[rSCAN] Hf3ZrSn4S16 (space group P2/m) (remark: doubtful: it includes the strain energy of another functional's geometry): energy of mixing ΔE_mix (reference states: ZrSnS4 and HfSnS4, both in space group Imma) = 0.097 meV atom⁻¹
[vdW-DF-C09] AlInO3 (space group Cm, #8): E_form = -2.35 eV/atom
[PET-MAD-S 1.6 (machine-learned potential)] Ga2InAs3 (space group I-4m2, #119): Hill shear modulus = 34.62 GPa, Young's modulus (Voigt–Reuss–Hill average) = 87.02 GPa, Poisson's ratio (Hill) = 0.257, speed of sound (longitudinal, polycrystalline) = 4.434 km/s, polycrystalline shear wave velocity = 2.537 km/s, ΘD (elastic) = 288.4 K
[r2SCAN+D3(BJ)] Sb2InP3 (space group P-6m2, #187), (11-20) surface, film 9.2 angstroms in thickness (remark: doubtful: it includes the strain energy of another functional's geometry): surface energy σ = 0.40 J/m2
[DFT-PBEsol] Cd, slab model of the (111) surface, roughly 13 Å in thickness, outermost Cd sites occupied by Ge: average nearest-neighbor distance ⟨dNN⟩ = 2.965 Å, minimum distance d_min from a substitution site to any atom in the rest of the slab = 2.948 Å
[r2SCAN+rVV10] B2NAs (space group C2/m), (010) surface, 3.9 Å film: D(E) averaged from about 0.2 eV below to about 0.2 eV above EF = 0.212 states/eV per atom
[DFT-PBE] Rb2PtCl3Br3 (space group R3m): elastic modulus C44 = 4.93 GPa
[PW91] ordered WGe0.5Si1.5 (space group Cmmm, #65): D(E) averaged from about 0.4 eV below to about 0.4 eV above EF = 0.163 states/eV per atom
[WC] NiIrGeSi (space group Pmn2_1, #31), (100) surface, film 7.1 angstroms in thickness (remark: doubtful: it includes the strain energy of another functional's geometry): surface energy σ = 2.00 J/m2
[DFT-PBEsol] Li (space group Fm-3m, #225), (110) surface, film 9.2 angstroms in thickness: average nearest-neighbor distance ⟨dNN⟩ = 3.035 Å, separation of the film's two opposite outermost atomic planes = 7.667 Å, shortest interatomic distance d_min = 3.035 Å
[SCAN] Sn2TlHf4 (space group Cmmm, #65): D(E) averaged from about 0.4 eV below to about 0.4 eV above EF = 0.504 states/eV per atom
[DFT-PBEsol] chalcopyrite GaCuTe2 (space group I-42d, #122) (remark: doubtful: it includes the strain energy of another functional's geometry): E_form = -0.23 eV/atom; vs observed: formation enthalpy = -168.2 kJ/mol
[PBE+D3(BJ)] ZrTiNTe2 (space group R3m, #160), two-dimensional crystal, 1L nanosheet: D(E) averaged from about 0.2 eV below to about 0.2 eV above EF = 0.401 states/eV per atom
[PET-OMat-S (machine-learned potential)] In5GaPAs5 (space group P3m1), neutral As vacancy (site 3 of 5), 36-atom cell, from the pure elements: formation energy E_f = 2.03 eV
[PET-OMat-S (machine-learned potential)] Ge7Si3 (space group Cm), neutral Si vacancy (site 3 of 3), 30-atom cell, Ge-rich: formation energy E_f = 2.77 eV
[r2SCAN+SOC] ordered Zr0.5Ti0.5Te2, two-dimensional crystal: work function = 4.92 eV
[SCAN] rhombohedral perovskite AlLaO3, scandium replacing aluminum, 1/8 substitution (remark: doubtful: it includes the strain energy of another functional's geometry): energy of substitution = -0.39 eV
[SevenNet-0 (machine-learned potential)] IrTiO4 (space group Cmmm, #65), (100) surface, film 6.4 angstroms in thickness: surface energy σ = 0.59 J/m2
[DFT-PBE] SnGeO4 (space group Pmn21): E_form = -1.56 eV/atom
[HSE06@PBE] alpha-PbF2, (010) surface, film 7.7 angstroms in thickness: calculated band gap Eg = 5.70 eV; vs observed: bulk PbF2 (phase not stated): band gap = 5.8 eV (300 K)
[PBE+D3(BJ)] PdTa2Se5 (space group Cmcm), sheet, 1 layer: cleavage energy Ecl = 0.51 J/m2
[DFT-r2SCAN] Na2RbBO3 (space group Pmmn, #59) (remark: doubtful: it includes the strain energy of another functional's geometry): E_form = -2.17 eV/atom
[PW91] ordered CdSe0.8Te0.2 (space group Cm, #8), neutral selenium vacancy (site 4 of 4), supercell size: 30 atoms, reference: pure elements (remark: doubtful: it includes the strain energy of another functional's geometry): formation energy E_f = 2.76 eV
[DFT-PBEsol] ordered Hf0.5Ti0.5O2 (space group C2/m, #12), (001) surface, film 21.6 angstroms in thickness: surface energy σ = 1.47 J/m2